Calculated properties

Ni replacing Al at the Σ9 (221) symmetric tilt boundary about [1-10] in CsCl-type NiAl, on an Al site 1.7 Å from the boundary plane, one antisite atom per 0.74 nm²
functional: r²SCAN
remark: not checked against measurements
segregation energy E_seg (zero: solute substituting in bulk NiAl, negative: bound): -0.16 eV